Simulation summary

Task: estimate the r2SCAN+rVV10 result for a surface N atom (bonded to 2 H, and to C of the adsorbate; accepting an H bond from N, donating an H bond to N; 1.8 Å above the adsorbate-free surface's top heavy atom) beside reacted CO2 (turned into CH2NO2 (with NH2 from the slab, on Al)) on (3NH$_2$ + NH$_3$)/AlN(0001) with one adsorbate on each top-layer Al (areal coverage of 1.00 per square nanometer) (remark: the slab has an unscreened polarization field; other products may be lower).
Answer: minimum bond distance r$_{min}$(N–H) 1.01 Å, maximum bond distance r$_{max}$(N–H) 1.04 Å, d(N–C_ads) 1.36 Å, accepted H-bond length (H···acceptor, N donor) 2.09 Å and H···A contact length of the donated hydrogen bond (A = N) 1.81 Å

Task: estimate the r2SCAN+rVV10 result for a surface N atom (bonded to 2 H, and to C of the adsorbate; 2.0 Å above the adsorbate-free surface's top heavy atom) beside reacted CO2 (turned into CH2NO2 (with NH2 from the slab, on Hf)) on aminated monoclinic HfO2(001), with 3.8 bridging NH2 and 3.8 bridging OH per nm² (coverage 0.95 per nm²) (remark: the surface is metastable, as it has a lower form; other products may be lower).
Answer: minimum bond distance r$_{min}$(N–H) 1.00 Å, maximum bond distance r$_{max}$(N–H) 1.01 Å and d(N–C_ads) 1.34 Å